Calculated properties

With r²SCAN+rVV10, we obtain for a Cl atom (bonded to 3 Rh of the surface) of the adsorbed product of the step MoO2Cl2 → MoO2Cl* + Cl* on clean Rh(111) surface (adsorbed at a surface density of 1.01 × 10¹⁴ per cm²) (remark: the product may have lower forms) a shortest Cl–Rh bond length to the surface of 2.39 angstrom, a maximum Cl–Rh bond distance to the substrate of 2.45 angstrom and a z coordinate relative to the highest non-hydrogen atom of the slab without adsorbate of 1.9 angstrom.